First-principles data

| Crystal | System | Method | Shortest B-Ru distance from the solute [Å] | Bader charge of the B solute [e] | B solute Voronoi volume [Å^3] |
|---|---|---|---|---|---|
| B at the (10-13)[1-210] symmetric tilt grain boundary in hcp Ru | most stable site, one solute atom per 0.67 nm² | DFT (r2SCAN) | 2.11 | -0.17 | 9.0 |